CuNiO₂ in C2/m | r2SCAN | volume per atom: 9.5 Å³/atom
CrTa₃Se₆ in P6₃22 | PBE | volume per atom: 20.2 Å³/atom
Mn₄Sb₂Se in P4₂/nmc | r2SCAN+rVV10 | volume per atom: 24.9 Å³/atom
Sr₂CaCd in P4mm | r2SCAN | volume per atom: 41.3 Å³/atom
SrYb₃O₄ in Pm-3m | r2SCAN | volume per atom: 14.5 Å³/atom
BaCrHO2 in Cm | r2SCAN | volume per atom: 13.1 Å³/atom
Ba₂ThP₂S in P6₃/mmc | r2SCAN+rVV10 | volume per atom: 30.6 Å³/atom
BaI₈ in Cmme | PBE | volume per atom: 75.1 Å³/atom
RbK₄Cl₅ in C2/m | r2SCAN+rVV10 | volume per atom: 34.6 Å³/atom
Rb₅Co₂S₆ in C2/m | r2SCAN | volume per atom: 32.3 Å³/atom
antiperovskite Ca₃SnN | PBE | volume per atom: 23.6 Å³/atom
Na₅NiO₃Se in Pmc2₁ | r2SCAN | volume per atom: 16.7 Å³/atom
GePN₃ in P2₁ | r2SCAN | volume per atom: 11.9 Å³/atom
TlSnCl₂F in Imm2 | r2SCAN+rVV10 | volume per atom: 25.3 Å³/atom
SiS2OF6 in P1 | r2SCAN+rVV10 | volume per atom: 16.4 Å³/atom
Mn₂Cu₅GaAs₂ in I4/mmm | r2SCAN+rVV10 | volume per atom: 13.5 Å³/atom